Fr3La(AsO4)2 in P-3m1
functional: r²SCAN
As NQCC (absolute value): 39.5 MHz
highest-frequency As NQR line: 19.8 MHz

BaSrGe in No. 129
functional: r²SCAN
Sr NQCC (absolute value): 1.67 MHz
highest-frequency Sr NQR line: 0.279 MHz
main component Vzz of the EFG tensor at Ge: 0.25 ×10²¹ V/m²
η of the EFG at Ge: 0.00
Ge NQCC (absolute value): 1.21 MHz
highest-frequency Ge NQR line: 0.201 MHz

CsRb₃K₂F₆ in No. 12
functional: r²SCAN
K NQCC (absolute value): 0.155 MHz
highest-frequency K NQR line: 0.078 MHz

Cs₂Sc₂PaS₆ in No. 12
functional: r2SCAN+rVV10
Sc NQCC (absolute value): 3.18 MHz
highest-frequency Sc NQR line: 0.682 MHz